Calculated properties

1. a Ga vacancy near the interface of HfO2 on GaAs(110), 7.1 Å into the GaAs from interface 2, the lower (110) face of GaAs against HfO2, at a site bonded to 4 As: DFT-r2SCAN (remark: one site in one model; the defect moves or rebonds away from this site; the same calculation in HSE06 missed its lab check) trap energy ET − EV for the +1/-2 transition, with respect to the GaAs valence band 0.13 eV